## a bilayer of GaSe-type GaInSe2 (Se-Ga-In-Se from the bottom) on ZrSe2 midway between AbC AbbA and AbC BccB stacking, sites lettered from the bottom, anions in capitals, strained to a common lattice
rev-vdW-DF2 results
remark: not checked against measurements; sensitive to the choice of valence shells
energy relative to AbC AbbA stacking: 28.44 meV per unit cell
interlayer distance between facing atomic planes: 3.214 Å